Calculated properties

gaseous AsMe2(NHMe), name: dimethyl(methylamino)arsine by ωB97X-D3(BJ) -> distance from central As to ligand C 1.961 Å, As-N internuclear distance 1.847 Å, C–As–C angle 96 deg, smallest C–As–N valence angle 98 deg, ∠(C–As–N)_max 102 deg
gaseous AsMe2(SH) by PBE0-D3(BJ) -> coordination bond length As-C, central atom to ligand 1.961 Å, coordination bond length As-S, central atom to ligand 2.252 Å, q_IAO of the central As 0.53 e, q_Bader(As), central atom 0.91 e